Calculated properties

DFT (r2SCAN) gives half-Heusler ScNiSb(110) (10.7 Å thick film) an average nearest-neighbor distance of 2.552 angstrom, a distance between the top and bottom atomic planes of the slab of 8.873 angstrom and a smallest interatomic separation of 2.423 angstrom.